Simulation summary

TeO2 (P212121) by derived from HSE06, and from the study of self-trapping (r2SCAN+rVV10, with the carrier's self-interaction removed), with any spin-orbit correction => theoretical band gap, with any spin-orbit shift, less the depth of the self-trapped hole's level 3.10 eV
TlCuZn12S14 (R3) by r2SCANh => theoretical band gap 1.6 eV
GeSi2 (I41/amd) by HSE06 => theoretical least direct gap 1.03 eV, theoretical band gap with spin-orbit coupling 0.98 eV
Ni5Al4As2 (P-3m1) by r2SCAN => magnetic moment 0.0 μB/atom
Ba13LaAcSn13O42 (P1) by PBEsol => density 7.19 g/cm³, energy above competing phases 24 meV/atom
BaSr3Te4 (Pm-3m) by HSE06 => volume 39 Å³/atom
Ti2TaNb2O7(PO4)3 (P2/c) by r2SCAN => volume 11 Å³/atom
CuGa3O5 (P21/m) by r2SCAN+U+rVV10 => density 6.09 g/cm³, energy above competing phases 21 meV/atom
Ti2BO (P-6m2) by r2SCAN => density 5.00 g/cm³, energy above competing phases 54 meV/atom, cohesive energy 6.41 eV/atom, states at Fermi level 0.27 per eV per atom
ScIrO4 (P21/c) by r2SCAN+rVV10 => magnetic moment 0.0 μB/atom
SnSi9 (P21), (10-3) surface by r2SCAN => ionization potential 4.8 eV
Zn8GaGe7N16 (P1), compare: mixture by BEEF-vdW => formation energy in BEEF-vdW -0.090 eV per atom, spread of the formation energy over BEEF-vdW's ensemble 0.123 eV per atom, spread of the energy above the mixture of its competing phases 7 meV per atom, share of the ensemble in which it lies below the mixture of its competing phases 0.00 %
NaBe7Ge7PN16 (P1) by r2SCANh => density 4.71 g/cm³, energy above competing phases 91 meV/atom
PrPt2 (Fd-3m), (100) surface by r2SCAN => surface energy 1.4 J/m2
TiO(CO3) (P212121) by HSE06 => theoretical band gap 4.4 eV
Cu6InGe (P4/mmm), (111) surface by r2SCAN => surface energy 1.1 J/m2
FeCoP (Pnma) by r2SCAN => largest atomic moment 2.15 μB, magnetisation 0.78 T, size of the spin polarisation at Fermi level 42 %, lead of parallel spins over the best other order 33 meV per magnetic atom
Sn9As6OS2 (P31m), (2-1-12) surface by r2SCAN => surface energy 0.2 J/m2
Ag2Cu2MgCdSi2Te8 (P1) by derived from a search for surface states (r2SCAN+rVV10) => share of the crystal's semilocal gap that the face keeps 97 %
Sc5Hf2Ta3Os10 (I4/mmm), (100) surface by r2SCAN => surface energy 2.9 J/m2
CsScTe4 (C2/m) by r2SCAN+rVV10 => density 5.19 g/cm³, energy above competing phases 79 meV/atom, cohesive energy 3.44 eV/atom
n = 3 Ruddlesden-Popper Ca4Ti3O10 by HSE06 => theoretical least direct gap 4.05 eV
BaCaTi2O6 (R3) by HSE06 => theoretical band gap 4.3 eV
Cu3S4 (Fd-3m) by r2SCAN => magnetic moment 0.0 μB/atom
La2MgGe2 (P4/mbm) by r2SCAN => magnetic moment 0.0 μB/atom
Nb10O23 (C2/m) by r2SCAN => density 4.74 g/cm³, energy above competing phases 8 meV/atom, cohesive energy 6.78 eV/atom, states at Fermi level 0.15 per eV per atom
TaW2C (P4/nmm) by r2SCAN => magnetic moment 0.0 μB/atom
Y6Cu16Zn7 (Fm-3m) by r2SCAN => bulk modulus 100 GPa
NH4InSeS (C2) by r2SCAN+rVV10 => density 3.24 g/cm³, cohesive energy 3.32 eV/atom
Sc3WRu4 (Im-3m) by r2SCAN => volume 16 Å³/atom
Ta4C3N (Pm-3m) by PBEsol => bulk modulus 349 GPa
Ti2TaRe5N12 (Amm2) by r2SCAN => theoretical band gap 0.0 eV